Task: estimate the GGA-PBE result for orthorhombic Fe<sub>3</sub>NiB<sub>2</sub> (space group Fmm2, no. 42) (+2.4% shear strain between [100] and [010]).
Answer: density of states within about 0.2 eV of the Fermi level 0.587 states/eV per atom, spin polarisation near the Fermi level -13.46 % and largest spin moment on one atom 2.163 μB

Task: estimate the GGA-PBE result for cubic Fe<sub>20</sub>Zn<sub>2</sub>AlC<sub>6</sub> (space group Fm-3m, no. 225).
Answer: formation energy 0.02 eV per atom